Al3 Ge1 Pd4 [R3]
functional: DFT (r2SCAN)
volume: 14.6 Å³ per atom

LaCoAsH [P4/nmm], (112) surface
functional: DFT (r2SCAN)
surface energy: 1.04 J/m²

Bi7 Ga1 In8 O24 [P1]
functional: DD-r2SCANH with spin-orbit coupling
computed band gap: 4.10 eV

half-Heusler MgNiSb
functional: r2SCANh
formation energy: -0.47 eV per atom

In1 Ir2 Sc1 [Fm-3m]
functional: DFT (r2SCAN)
density: 13.68 g/cm³
cohesive energy: 5.90 eV/atom
states at Fermi level: 0.113 per eV per atom

orthorhombic MgGeN2 [Pna21], gap: HSE06
functional: the Bethe-Salpeter equation (on r2SCAN's bands)
binding energy of the lowest singlet exciton by the Bethe-Salpeter equation: 0.157 eV
height of the first bright exciton above the lowest singlet: 0.000 meV
separation of the lowest singlet from the first that isn't dark: 0.000 meV

Mg2 N3 V1 [Cmc2_1]
functional: DFT (r2SCAN)
density-of-states mass of the electrons: 1.61 mₑ
density-of-states mass of the holes: 3.58 mₑ
electrons' least distance to the next band, among the states near their edge: 0.11 eV
electron mass in the lightest direction: 0.74 mₑ
electron mass in the heaviest direction: 3.15 mₑ
distance from the electrons' edge to the other spin's: 0.00 eV

Ag3SbTe4 [I-42m]
functional: r2SCAN+rVV10
magnetic moment: 0.00 μB per atom